| Formula | Symmetry | Theory | net spin moment [μB/atom] |
|---|---|---|---|
| Rb3Li2VF9 | C2/m | r²SCAN+U | 0.07 |